Computed values

Calculations on vanadium at the Ga position in zinc-blende gallium arsenide (charge -1, spin 3/2, about C3v symmetry, nucleus: Ga with 4 As at 2.42 to 2.46 Å, 3.93 Å from the atom with the most spin, mean of 3 alike) with DFT-HSE06 (remark: rough, as it's sensitive to the k-mesh; the isotropic part lacks core polarization) yield a ⁶⁹Ga A-tensor eigenvalue of least magnitude of 10.3 MHz, a ⁶⁹Ga A-tensor eigenvalue of intermediate magnitude of 10.4 MHz and a ⁶⁹Ga A-tensor eigenvalue of largest magnitude of 11.3 MHz.
With DFT-HSE06, we obtain for Cd on Ga's site next to S on N's site in wurtzite GaN [P63mc] (charge +1, spin 1/2, about C1 symmetry, nucleus: Ga with 4 N at 1.93 to 1.95 Å, 1.95 Å from the atom with the most spin, the higher in isotropic coupling's size of 2 such) (remark: the isotropic part lacks core polarization) a ⁶⁹Ga A-tensor eigenvalue of least magnitude of -91.1 MHz, a ⁶⁹Ga A-tensor eigenvalue of intermediate magnitude of -96.5 MHz and a ⁶⁹Ga A-tensor eigenvalue of largest magnitude of -97.7 MHz.
With DFT-HSE06, we obtain for Be on Ga's site next to Sn on Ga's site in β-Ga2O3 [C2/m] (charge +1, spin 1/2, on the Ga site with 4 O at a mean 1.84 Å and the Ga site with 6 O at a mean 2.00 Å, about Cs symmetry, nucleus: Ga with 6 O at 1.92 to 2.10 Å, 2.1 Å from the atom with the most spin, mean of 2 alike) (remark: the isotropic part lacks core polarization) a ⁶⁹Ga A-tensor eigenvalue of least magnitude of -47.1 MHz, a ⁶⁹Ga A-tensor eigenvalue of intermediate magnitude of -47.4 MHz and a ⁶⁹Ga A-tensor eigenvalue of largest magnitude of -49.8 MHz.
With DFT-HSE06, we obtain for La(Al)-Ga(Al) in corundum (alumina) (charge -1, spin 1/2, about C1 symmetry, nucleus: Ga with 5 O at 1.98 to 2.26 Å, part of the defect and with the most spin) (remark: this charge is never the stable one; the isotropic part lacks core polarization) a ⁶⁹Ga A-tensor eigenvalue of least magnitude of 8620 MHz, a ⁶⁹Ga A-tensor eigenvalue of intermediate magnitude of 8622 MHz and a ⁶⁹Ga A-tensor eigenvalue of largest magnitude of 8653 MHz.
With DFT-HSE06, we obtain for V(P)-Te(P) in zinc-blende gallium phosphide [F4̄3m] (charge +1, spin 1/2, about C1 symmetry, nucleus: Ga with 3 P at 2.37 to 2.38 Å, with the most spin) (remark: this charge is never the stable one; the isotropic part lacks core polarization) a ⁶⁹Ga A-tensor eigenvalue of least magnitude of 1596 MHz, a ⁶⁹Ga A-tensor eigenvalue of intermediate magnitude of 1599 MHz and a ⁶⁹Ga A-tensor eigenvalue of largest magnitude of 1821 MHz.